First-principles data

We ran r²SCAN on Na5LiSi2O7 in P1 and found that its density is 2.40 g cm⁻³, its decomposition energy (negative if stable) is 39 meV/atom and its cohesive energy (E_coh) is 4.81 eV per atom.